Computed values

| Crystal | Space group | Theory | Result |
|---|---|---|---|
| YInAlN3 | P21 | GGA-PBE | formation energy from the elements -0.9 eV per atom |
| CdAg2Li | Fm-3m | PET-MAD-S 1.6 (machine-learned potential) | volume per atom 17 Å³/atom |